DFT results

Calculations on a native Al interstitial (Alᵢ) in AlN (aluminium nitride) (charge +3, Cs symmetry, atom: the defect's Al, with 5 N and 5 Al as neighbours) with r2SCAN yield an on-site force constant (stiffest axis, with all other atoms held) of 27.2 eV/Å², an on-site force constant (middle axis, with all other atoms held) of 17.2 eV/Å² and an on-site force constant (softest axis, with all other atoms held) of 15.9 eV/Å². With r2SCAN, we obtain for the Si-C pair (Si_{C}–C_{Si}) in 4H-carborundum (4H polytype, charge +1, Cs symmetry, atom: the defect's C, with 3 C and 1 Si as neighbours) an on-site force constant (stiffest axis, with all other atoms held) of 33.9 eV/Å², an on-site force constant (middle axis, with all other atoms held) of 18.3 eV/Å² and an on-site force constant (softest axis, with all other atoms held) of 15.1 eV/Å². Calculations on the Zr-N pair (Zr_{In}–N_{O}) in bixbyite diindium trioxide (space group Ia3̄, #206) (charge 0, C1 symmetry, atom: the defect's N, with 1 Zr and 3 In as neighbours) with r2SCAN yield an on-site force constant (stiffest axis, with all other atoms held) of 22.0 eV/Å², an on-site force constant (middle axis, with all other atoms held) of 13.9 eV/Å² and an on-site force constant (softest axis, with all other atoms held) of 11.1 eV/Å².